{"compound": "Cu8Cd3Sn4MoTe8Se8", "space_group": "Cm, no. 8", "method": "r2SCAN+rVV10", "density ρ [g cm⁻³]": 5.96, "formation energy with respect to competing phases [meV per atom]": 111, "atomisation energy per atom [eV/atom]": 3.33, "density of states at the Fermi level [per eV per atom]": 0.14}
{"compound": "Hf3SiN", "space_group": "Cmcm", "method": "r2SCAN", "density ρ [g cm⁻³]": 12.13, "atomisation energy per atom [eV/atom]": 6.96, "density of states at the Fermi level [per eV per atom]": 0.398}
{"compound": "Pd8Si", "space_group": "I4/mmm, no. 139", "method": "r2SCAN+rVV10", "density ρ [g cm⁻³]": 11.31, "formation energy with respect to competing phases [meV per atom]": 78, "atomisation energy per atom [eV/atom]": 4.69, "density of states at the Fermi level [per eV per atom]": 1.10}
{"compound": "BaAgInSn2", "space_group": "I4mm, no. 107", "method": "r2SCAN", "density ρ [g cm⁻³]": 6.91, "formation energy with respect to competing phases [meV per atom]": 7, "atomisation energy per atom [eV/atom]": 3.21, "density of states at the Fermi level [per eV per atom]": 0.37}
{"compound": "Sc6Co5", "space_group": "I4/mmm, no. 139", "method": "r2SCAN", "density ρ [g cm⁻³]": 5.17, "formation energy with respect to competing phases [meV per atom]": -12, "atomisation energy per atom [eV/atom]": 4.63, "density of states at the Fermi level [per eV per atom]": 0.38}
{"compound": "LiCrMo2O8", "space_group": "P-1, no. 2", "method": "r2SCAN+U", "density ρ [g cm⁻³]": 4.03, "formation energy with respect to competing phases [meV per atom]": 0}
{"compound": "DyCuBi2", "space_group": "P4/nmm", "method": "r2SCAN", "density ρ [g cm⁻³]": 10.93, "formation energy with respect to competing phases [meV per atom]": 87, "density of states at the Fermi level [per eV per atom]": 0.29}
{"compound": "Zn2Sn2BiP3", "space_group": "C2, no. 5", "method": "r2SCAN+rVV10", "density ρ [g cm⁻³]": 5.60, "formation energy with respect to competing phases [meV per atom]": 71, "atomisation energy per atom [eV/atom]": 3.06}
{"compound": "HoRhIn", "space_group": "P-62m, no. 189", "method": "PBEsol", "density ρ [g cm⁻³]": 10.46, "formation energy with respect to competing phases [meV per atom]": -10, "density of states at the Fermi level [per eV per atom]": 0.62}
{"compound": "TbO(NO3)", "space_group": "Aem2, no. 39", "method": "r2SCAN", "density ρ [g cm⁻³]": 5.17, "formation energy with respect to competing phases [meV per atom]": 9}
{"compound": "ZrPdSi", "space_group": "Pnma, no. 62", "method": "r2SCAN", "density ρ [g cm⁻³]": 7.61, "formation energy with respect to competing phases [meV per atom]": -110, "atomisation energy per atom [eV/atom]": 5.86, "density of states at the Fermi level [per eV per atom]": 0.07}
{"compound": "L12 LaPd3", "space_group": "Pm-3m", "method": "r2SCAN", "density ρ [g cm⁻³]": 10.26, "atomisation energy per atom [eV/atom]": 4.88, "density of states at the Fermi level [per eV per atom]": 0.23}